Simulation summary

With r2SCAN+rVV10, we obtain for Ba4Ir2CuZn (P-6m2) an interband ε2 averaged over 800–2500 nm of 25.
Calculations on VWNiIr (Pmmm) with r²SCAN yield an interband ε2 averaged over 800–2500 nm of 44.
With r²SCAN, we obtain for HfZr2Cu3Al3 (Amm2) an interband ε2 averaged over 800–2500 nm of 42.
With r2SCAN+rVV10, we obtain for La7GaBi2N2 (I4/mmm) an interband ε2 averaged over 800–2500 nm of 22.
Calculations on Sc4Pt2Ag (R-3m) with r²SCAN yield an interband ε2 averaged over 800–2500 nm of 31.
With r²SCAN, we obtain for ZrCuGeAs (P4/nmm) an interband ε2 averaged over 800–2500 nm of 30.
Calculations on MoOs3 (P63/mmc) with r²SCAN yield an interband ε2 averaged over 800–2500 nm of 42.
With r²SCAN, we obtain for Ca2PtGe2 (C2/m) an interband ε2 averaged over 800–2500 nm of 16.
Calculations on La2Pd2Ge3 (Cmcm) with r²SCAN yield an interband ε2 averaged over 800–2500 nm of 26.
With r²SCAN, we obtain for CaNiRh2B (P4/mmm) an interband ε2 averaged over 800–2500 nm of 23.
Calculations on Ag2Au4In (I4/mmm) with r²SCAN yield an interband ε2 averaged over 800–2500 nm of 35.
Calculations on In2TiTa2S6 (C2/m) with r²SCAN yield an interband ε2 averaged over 800–2500 nm of 13.
Calculations on Hf2RhAs (P21/m) with r²SCAN yield an interband ε2 averaged over 800–2500 nm of 27.
Calculations on NiZn2Si2 (C2/m) with r²SCAN yield an interband ε2 averaged over 800–2500 nm of 25.
Calculations on SrAlSi2 (P-3m1) with r²SCAN yield an interband ε2 averaged over 800–2500 nm of 5.8.
Calculations on Zr2Ru (I4/mmm) with r²SCAN yield an interband ε2 averaged over 800–2500 nm of 34.
Calculations on Hf2Pt4Zn3 (C2/m) with r²SCAN yield an interband ε2 averaged over 800–2500 nm of 31.
With r²SCAN, we obtain for Mn6CoRh (P4/mmm) an interband ε2 averaged over 800–2500 nm of 27.
Calculations on Ta3Nb3Sn2 (Pmm2) with r²SCAN yield an interband ε2 averaged over 800–2500 nm of 39.
With r²SCAN, we obtain for Y2Cu4GaGe3 (P-4m2) an interband ε2 averaged over 800–2500 nm of 26.
With r²SCAN, we obtain for Ir3Zn2Ga (Cmmm) an interband ε2 averaged over 800–2500 nm of 11.
Calculations on Sc2Se (Cmcm) with r²SCAN yield an interband ε2 averaged over 800–2500 nm of 16.
With r²SCAN, we obtain for Ba5Al5Si (P-6m2) an interband ε2 averaged over 800–2500 nm of 22.
Calculations on Sc2Pt5Au (Pbam) with r²SCAN yield an interband ε2 averaged over 800–2500 nm of 18.
Calculations on Ti2NiB2 (P4/mbm) with r²SCAN yield an interband ε2 averaged over 800–2500 nm of 30.
With r²SCAN, we obtain for Sr2Ru2BP2 (C2/m) an interband ε2 averaged over 800–2500 nm of 13.
With r²SCAN, we obtain for ZrTi2Co2 (Cmc21) an interband ε2 averaged over 800–2500 nm of 41.
Calculations on ScPdSi2 (Cmcm) with r²SCAN yield an interband ε2 averaged over 800–2500 nm of 24.
With r²SCAN, we obtain for CaIr12B6 (R-3m) an interband ε2 averaged over 800–2500 nm of 37.
With r²SCAN, we obtain for Ta3Pt5 (P4/mmm) an interband ε2 averaged over 800–2500 nm of 22.
With r²SCAN, we obtain for Ba5Al5Sn (P-6m2) an interband ε2 averaged over 800–2500 nm of 22.
Calculations on ScZn17Al (R3m) with r²SCAN yield an interband ε2 averaged over 800–2500 nm of 77.